DFT results

crystal & space group & system & theory & remark & result \\
\hline
Co$_{2}$Ni$_{3}$Si$_{10}$ & I4/mmm, No. 139 & ε$_{biax}$ = -3% in the (001) plane & DFT-PBE & - & density of states within about 0.4 eV of the Fermi energy 0.206 states/eV per atom \\
NbPCl & P-6m2 & on the lattice of NbPBr & PBE+D3(BJ) & - & density of states within about 0.4 eV of the Fermi energy 0.739 states/eV per atom \\
Si$_{7}$C$_{6}$Ge & R3m, No. 160 & under an applied pressure of 4 GPa & rev-vdW-DF2 & doubtful: the k-mesh, or the interpolation on it, may be too coarse & density of states within about 0.4 eV of the Fermi energy 0.129 states/eV per atom \\
Ti2NbN3 & Cmcm & - & DFT-PBEsol & - & density of states within about 0.4 eV of the Fermi energy 0.403 states/eV per atom; energy relative to the I4/mmm ordering -7.396 meV/atom \\
BaSrRu$_{2}$O$_{6}$ & Imm2, No. 44 & - & DFT (r2SCAN) & - & density of states within about 0.4 eV of the Fermi energy 0.282 states/eV per atom; spin polarisation near the Fermi level -66.40 %; maximum spin magnetic moment on a single atom 1.415 μ_B \\
MnFe$_{2}$ & C2/m, No. 12 & - & DFT-PBEsol & - & density of states within about 0.4 eV of the Fermi energy 1.161 states/eV per atom; maximum spin magnetic moment on a single atom 1.449 μ_B \\
TaW$_{2}$MoS$_{8}$ & Pmm2, No. 25 & [100] axis strained by -3%, remaining dimensions unchanged & DFT (LDA) & - & density of states within about 0.4 eV of the Fermi energy 0.278 states/eV per atom; ΔE vs. the undeformed cell 12.78 meV/atom; uniaxial stress (tension positive) -8.405 GPa \\
NbTi$_{3}$O$_{8}$ & P2/m, No. 10 & +3% shear deformation between [010] and [001] & DFT (r2SCAN) & doubtful & density of states within about 0.4 eV of the Fermi energy 0.331 states/eV per atom \\
Ta$_{3}$Mo$_{2}$CrN$_{6}$ & P3m1, No. 156 & +1% biaxial strain in (0001), no Poisson relaxation & DFT-PBE & - & density of states within about 0.4 eV of the Fermi energy 0.453 states/eV per atom \\
MgIr6Ga6 & P6/mmm & at 8 GPa & DFT-PBE & - & density of states within about 0.4 eV of the Fermi energy 0.599 states/eV per atom \\
cupric oxide (CuO) & - & atomically thin sheet & DFT-PBE & - & density of states within about 0.4 eV of the Fermi energy 0.476 states/eV per atom; mean in-plane stiffness (2D Young's modulus) 78.10 N/m \\
Sr2Pd5Cd5 & P-6m2 & -1.2% biaxial strain in the (0001) plane & rSCAN & - & density of states within about 0.4 eV of the Fermi energy 0.384 states/eV per atom \\